DFT results

With RPBE at r²SCAN's lattice, we obtain for a nearest-neighbor P_N–Be_i pair in wurtzite GaN (charge +2, Cs symmetry, local vibrational mode: the 3rd highest of 6, mostly of atoms other than the defect's Be, in a phonon gap) (remark: its lab check passed, but had no case like this) an ω_harm of 497 cm-1.